First-principles data

With r2SCAN + SOC, we obtain for RbTl3Ce2S6 (C2/m, #12) a valence-band spin splitting Δv of 0.00 meV, a k-linear spin-splitting coefficient of the valence band of 0.00 eV Å, a CB spin splitting of 0.00 meV and a spin-splitting coefficient α for conduction electrons of 0.00 eV Å.
With r2SCAN + SOC, we obtain for C10H9BrO3 (P21, #4) a valence-band spin splitting Δv of 0.00 meV and a CB spin splitting of 0.00 meV.
Calculations on Na3CdIn3Cl8 (R-3m) with r2SCAN + SOC yield a valence-band spin splitting Δv of 0.00 meV, a k-linear spin-splitting coefficient of the valence band of 0.00 eV Å, a CB spin splitting of 0.00 meV and a spin-splitting coefficient α for conduction electrons of 0.00 eV Å.
With r2SCAN + SOC, we obtain for LiPN2 (P43212, #96) a valence-band spin splitting Δv of 0.00 meV and a CB spin splitting of 12 meV.
Calculations on RbThTe2Cl (P21/m, #11) with r2SCAN + SOC yield a valence-band spin splitting Δv of 0.00 meV, a k-linear spin-splitting coefficient of the valence band of 0.00 eV Å, a CB spin splitting of 0.00 meV and a spin-splitting coefficient α for conduction electrons of 0.00 eV Å.
With r2SCAN + SOC, we obtain for CaAgF3 (Cmmm, #65) a valence-band spin splitting Δv of 0.00 meV, a k-linear spin-splitting coefficient of the valence band of 0.00 eV Å, a CB spin splitting of 0.00 meV and a spin-splitting coefficient α for conduction electrons of 0.00 eV Å.
Calculations on C26H32N2NiO2S4 (P-1, #2) with r2SCAN + SOC yield a valence-band spin splitting Δv of 0.00 meV, a k-linear spin-splitting coefficient of the valence band of 0.00 eV Å, a CB spin splitting of 0.00 meV and a spin-splitting coefficient α for conduction electrons of 0.00 eV Å.
Calculations on RbCaSbBr6 (P312, #149) with r2SCAN + SOC yield a valence-band spin splitting Δv of 32 meV and a CB spin splitting of 330 meV.
With r2SCAN + SOC, we obtain for Cs3K2AuBi2 (R-3m) a valence-band spin splitting Δv of 0.00 meV, a k-linear spin-splitting coefficient of the valence band of 0.00 eV Å, a CB spin splitting of 0.00 meV and a spin-splitting coefficient α for conduction electrons of 0.00 eV Å.
Calculations on ordered Cd0.75Zn0.25O (Cmmm, #65) with r2SCAN + SOC yield a valence-band spin splitting Δv of 0.00 meV, a k-linear spin-splitting coefficient of the valence band of 0.00 eV Å, a CB spin splitting of 0.00 meV and a spin-splitting coefficient α for conduction electrons of 0.00 eV Å.
With r2SCAN + SOC, we obtain for Sr3SnBr4F4 (P4mm) a valence-band spin splitting Δv of 18 meV, a k-linear spin-splitting coefficient of the valence band of 0.28 eV Å, a CB spin splitting of 7 meV and a spin-splitting coefficient α for conduction electrons of 0.16 eV Å.
Calculations on SrAgBeF5 (Cmcm, #63) with r2SCAN + SOC yield a valence-band spin splitting Δv of 0.00 meV, a k-linear spin-splitting coefficient of the valence band of 0.00 eV Å, a CB spin splitting of 0.00 meV and a spin-splitting coefficient α for conduction electrons of 0.00 eV Å.